Calculated properties

gaseous BH(tBu)2, name: bis(tert-butyl)borane by binary-encounter-Bethe (BEB) theory on G0W0 levels//ωB97X-D3(BJ) (remark: not checked against measurements) → total ionization cross section at an incident electron energy of 70 eV 26.3 Å², total ionization cross section at an incident electron energy of 100 eV 25.4 Å², total ionization cross section at an incident electron energy of 200 eV 19.8 Å², total ionization cross section at an incident electron energy of 500 eV 11.5 Å², total ionization cross section at an incident electron energy of 1000 eV 6.90 Å²
gaseous IrS3, name: iridium trisulfide by binary-encounter-Bethe (BEB) theory on G0W0 levels//ωB97X-D3(BJ) (remark: not checked against measurements; spin-contaminated) → total ionization cross section at an incident electron energy of 70 eV 17.3 Å², total ionization cross section at an incident electron energy of 100 eV 16.4 Å², total ionization cross section at an incident electron energy of 200 eV 12.5 Å², total ionization cross section at an incident electron energy of 500 eV 7.12 Å², total ionization cross section at an incident electron energy of 1000 eV 4.26 Å²
gaseous TiEtCl2, name: dichloro(ethyl)titanium by binary-encounter-Bethe (BEB) theory on G0W0 levels//ωB97X-D3(BJ) (remark: not checked against measurements) → total ionization cross section at an incident electron energy of 70 eV 16.7 Å², total ionization cross section at an incident electron energy of 100 eV 16.1 Å², total ionization cross section at an incident electron energy of 200 eV 12.6 Å², total ionization cross section at an incident electron energy of 500 eV 7.36 Å², total ionization cross section at an incident electron energy of 1000 eV 4.44 Å²
gaseous GaMe2(CH2Ph), name: (benzyl)dimethylgallium by binary-encounter-Bethe (BEB) theory on G0W0 levels//ωB97X-D3(BJ) (remark: not checked against measurements) → total ionization cross section at an incident electron energy of 70 eV 27.0 Å², total ionization cross section at an incident electron energy of 100 eV 26.1 Å², total ionization cross section at an incident electron energy of 200 eV 20.6 Å², total ionization cross section at an incident electron energy of 500 eV 12.3 Å², total ionization cross section at an incident electron energy of 1000 eV 7.52 Å²
gaseous SiH2(C2H4), name: (ethylene)dihydridosilicon by binary-encounter-Bethe (BEB) theory on G0W0 levels//ωB97X-D3(BJ) (remark: not checked against measurements) → total ionization cross section at an incident electron energy of 70 eV 10.1 Å², total ionization cross section at an incident electron energy of 100 eV 9.55 Å², total ionization cross section at an incident electron energy of 200 eV 7.25 Å², total ionization cross section at an incident electron energy of 500 eV 4.11 Å², total ionization cross section at an incident electron energy of 1000 eV 2.45 Å²
gaseous ReS3, name: rhenium trisulfide by binary-encounter-Bethe (BEB) theory on G0W0 levels//ωB97X-D3(BJ) (remark: not checked against measurements) → total ionization cross section at an incident electron energy of 70 eV 16.8 Å², total ionization cross section at an incident electron energy of 100 eV 15.8 Å², total ionization cross section at an incident electron energy of 200 eV 11.9 Å², total ionization cross section at an incident electron energy of 500 eV 6.72 Å², total ionization cross section at an incident electron energy of 1000 eV 4.01 Å²
gaseous MgCl(OiPr), name: chloro(isopropoxo)magnesium by binary-encounter-Bethe (BEB) theory on G0W0 levels//ωB97X-D3(BJ) (remark: not checked against measurements) → total ionization cross section at an incident electron energy of 70 eV 16.7 Å², total ionization cross section at an incident electron energy of 100 eV 16.1 Å², total ionization cross section at an incident electron energy of 200 eV 12.7 Å², total ionization cross section at an incident electron energy of 500 eV 7.35 Å², total ionization cross section at an incident electron energy of 1000 eV 4.43 Å²
gaseous PdMe2, name: dimethylpalladium by binary-encounter-Bethe (BEB) theory on G0W0 levels//ωB97X-D3(BJ) (remark: not checked against measurements) → total ionization cross section at an incident electron energy of 70 eV 14.2 Å², total ionization cross section at an incident electron energy of 100 eV 13.9 Å², total ionization cross section at an incident electron energy of 200 eV 11.1 Å², total ionization cross section at an incident electron energy of 500 eV 6.64 Å², total ionization cross section at an incident electron energy of 1000 eV 4.05 Å²
gaseous Sn(OH)2, name: dihydroxotin by binary-encounter-Bethe (BEB) theory on G0W0 levels//ωB97X-D3(BJ) (remark: not checked against measurements) → total ionization cross section at an incident electron energy of 70 eV 8.10 Å², total ionization cross section at an incident electron energy of 100 eV 7.94 Å², total ionization cross section at an incident electron energy of 200 eV 6.42 Å², total ionization cross section at an incident electron energy of 500 eV 3.83 Å², total ionization cross section at an incident electron energy of 1000 eV 2.34 Å²
gaseous AlCl2(OPh), name: dichloro(phenoxo)aluminium by binary-encounter-Bethe (BEB) theory on G0W0 levels//ωB97X-D3(BJ) (remark: not checked against measurements) → total ionization cross section at an incident electron energy of 70 eV 24.2 Å², total ionization cross section at an incident electron energy of 100 eV 23.5 Å², total ionization cross section at an incident electron energy of 200 eV 18.5 Å², total ionization cross section at an incident electron energy of 500 eV 10.8 Å², total ionization cross section at an incident electron energy of 1000 eV 6.50 Å²
gaseous PH2Me, name: methylphosphine by binary-encounter-Bethe (BEB) theory on G0W0 levels//ωB97X-D3(BJ) (remark: not checked against measurements) → total ionization cross section at an incident electron energy of 70 eV 7.86 Å², total ionization cross section at an incident electron energy of 100 eV 7.39 Å², total ionization cross section at an incident electron energy of 200 eV 5.58 Å², total ionization cross section at an incident electron energy of 500 eV 3.14 Å², total ionization cross section at an incident electron energy of 1000 eV 1.87 Å²
gaseous Ga(CF3)2, name: bis(trifluoromethyl)gallium by binary-encounter-Bethe (BEB) theory on G0W0 levels//ωB97X-D3(BJ) (remark: not checked against measurements) → total ionization cross section at an incident electron energy of 70 eV 12.2 Å², total ionization cross section at an incident electron energy of 100 eV 13.0 Å², total ionization cross section at an incident electron energy of 200 eV 12.1 Å², total ionization cross section at an incident electron energy of 500 eV 8.14 Å², total ionization cross section at an incident electron energy of 1000 eV 5.27 Å²